Calculated properties

According to r²SCAN, a neutral beryllium vacancy (site 2 of 2) in intermetallic Be2Ru (P63/mmc) (36-atom supercell) has a DOS within ~0.4 eV of E_F of 0.607 states/eV per atom.
According to GFN1-xTB (tight binding), a neutral Ge-on-Si antisite (site 3 of 5) in Sn2Si5C2Ge5 (P1) (28-atom cell) has a DOS within ~0.4 eV of E_F of 0.152 states/eV per atom.
At the optB88-vdW level, intermetallic Y6MnSn2 (P-62m) shows a net spin moment of 0.00 Bohr magnetons per atom.
According to HSE12s, the (11-20) surface of Zr4CSb2As (P-3m1) (9.0 Å film) has a calculated band-gap energy of 0.00 eV.
According to r²SCAN, neutral antisite cobalt on the iron sublattice in intermetallic Fe2IrCo5 (I4/mmm) (32-atom supercell) has an average outward displacement of the defect's nearest neighbors of -0.005 Å and a maximum displacement of a host atom from its unrelaxed position of 0.035 Å.
At the r²SCAN+D3(BJ) level, a 2D form of TaO2I (Cmcm) (1 ML) shows a hole effective mass (harmonic mean over directions) of 0.622 mₑ.
According to PBEsol, Y3Ag2Si4 (C2/m) has a DOS within ~0.2 eV of E_F of 0.328 states/eV per atom, a Voigt–Reuss–Hill shear modulus of 58.95 GPa, an aggregate Young's modulus Y (VRH) of 147.4 GPa, a ν_VRH of 0.250, an isotropic aggregate V_P of 5.609 km/s and a v_t (polycrystal) of 3.239 km/s.
At the r²SCAN level, HfTiZr2Se2Te6 (P1) (remark: doubtful: it includes the strain energy of another functional's geometry) shows a mixing enthalpy with respect to Cm HfZrSeTe3 and Cm TiZrSeTe3 of 2.897 meV atom⁻¹.
At the HSE06 level, the (110) surface of iron chromium selenide (FeCr2Se4) (C2/m) (13.6-Å-thick slab) (remark: doubtful: it includes the strain energy of another functional's geometry) shows an E_surf of 0.24 J m⁻².
At the LDA level, a neutral Ge vacancy in V6Ge2P (P31m) (27-atom cell) shows a DOS within ~0.4 eV of E_F of 0.797 states/eV per atom.
According to r²SCAN+rVV10, rhenium replacing ruthenium in double perovskite NaLa2RuO6 (1 out of 4) (remark: not the ground state) has a calculated largest eigenvalue gap in the neighborhood of the Fermi level of 0.506 eV and a calculated occupied-unoccupied gap of 0.000 eV.
According to r²SCAN, the (110) surface of Pd2In (C2/m) (3.7 Å film) (remark: doubtful) has a DOS within ~0.2 eV of E_F of 0.364 states/eV per atom.
According to r²SCAN, a (001) film of Ag4Cu5 (about 12 Å thick ({531} on the underlying cubic axes), with Pt for the outermost Ag) has a work function of 4.81 eV.
At the r²SCAN level, the (100) surface of scandium titanium tin oxide (Sc2Ti2Sn2O) (I4/mmm) (6.2-Å-thick slab) shows an E_surf of 1.45 J m⁻².
At the r²SCAN level, lithium replacing phosphorus (site 1 of 2) in α-CdP2 (1 out of 16) shows an a of 10.03 Å, a unit-cell edge length b of 5.401 Å, a length of lattice vector c of 5.215 Å, a mean dopant–neighbour distance over the 2 closest atoms of 2.356 Å and a change in average atomic volume of 0.587 %.
At the HSE06 level, the (110) surface of titanium ruthenium cobalt germanide (TiRuCoGe) (F-43m) (8.4-Å-thick slab) shows a calculated band-gap energy of 0.00 eV.
At the SCAN+rVV10 level, silicon replacing nitrogen (site 2 of 5) in scandium indium nitride (Sc7InN8) (Pmmm) (1 out of 16) (remark: doubtful) shows a total spin magnetic moment of the cell of 0.375 Bohr magnetons and a largest local spin magnetic moment μ_spin of 0.076 Bohr magnetons.
According to r²SCAN, intermetallic Mn5FeCo6 (010) (Cmmm) (17.9-Å-thick slab) has a net spin moment of 2.29 Bohr magnetons per atom.
At the rVV10 level, a 2D form of CrSCl (Pmmn) (1 ML) shows a net spin moment of 1.00 Bohr magnetons per atom.
At the PBEsol level, Zn substituting for Tl in Tl2TeS3 (Pnma) (1 in 8) shows an a of 7.822 Å, a unit-cell edge length b of 13.34 Å, a length of lattice vector c of 6.044 Å, a mean dopant–neighbour distance over the 6 closest atoms of 2.768 Å and a change in average atomic volume of 1.105 %.
According to HSE12s, the (110) surface of titanium iridium oxide (TiIrO4) (I41md) (4.6-Å-thick slab) has a calculated band-gap energy of 0.00 eV.
At the HSE06 level, Si substituting for Ge in Ag2GeSSe2 (Cmc21) (1 in 6) shows a substitution energy E_sub of -0.65 eV.
At the HSE06 level, intermetallic Ti2CoCu (110) (Fm-3m) (6.3-Å-thick slab) shows a calculated band-gap energy of 0.00 eV.
At the r²SCAN+D3(BJ) level, a sheet of BiSeBr (P63mc) (3 layers) shows an energy of cleavage of 0.26 J m⁻².